{"formula": "Y3Sc2InAs6", "sg": "P3m1", "xc": "WC", "remark": "doubtful: it includes the strain energy of another functional's geometry", "formation energy per atom [eV/atom]": -1.26}
{"formula": "HfW2TiSi4", "sg": "Pm", "xc": "r²SCAN", "remark": "doubtful: it includes the strain energy of another functional's geometry", "formation energy per atom [eV/atom]": -0.39}
{"formula": "YPtBi", "sg": "F-43m", "xc": "PBE", "formation energy per atom [eV/atom]": -1.01}
{"formula": "Ca3NdMn2O8", "sg": "P4mm", "xc": "PBE+U", "formation energy per atom [eV/atom]": -2.89}